Computed values

PBEsol predicts that tetragonal Zn₅AgNi in P4/mmm has a calculated bandgap energy of 0.00 eV.
HSE06 gives cubic AuScGe in F4̄3m a calculated bandgap energy of 0.50 eV.